Computed values

At the r²SCAN level, monoclinic Rb2NaGaO3 (C2/m) shows an average Bader charge of Rb of 0.82 e, an average Bader charge of Na of 0.86 e, an average Bader charge of Ga of 1.79 e and an average Bader charge of O of -1.43 e. According to r²SCAN, MgNi3P2 (C2/m) has a minimum Ni–P interatomic distance of 2.14 Å, a minimum Mg–P interatomic distance of 2.69 Å and a minimum Mg–Ni interatomic distance of 2.73 Å.